Cr₂InC (No. 194) by PET-OMat-S (machine-learned potential) -> shear modulus (Hill average) 70.16 GPa, Young's modulus (Hill average) 174.2 GPa, elastic constant C11 195.7 GPa, elastic constant C12 51.02 GPa, elastic constant C13 78.05 GPa, elastic constant C33 208.5 GPa
LiMgPtPb (No. 216) by MACE-MPA-0 (machine-learned potential) -> shear modulus (Hill average) 27.12 GPa, Young's modulus (Hill average) 71.85 GPa, elastic constant C11 86.18 GPa, elastic constant C12 59.31 GPa, elastic constant C44 43.26 GPa, Poisson's ratio (Hill average) 0.325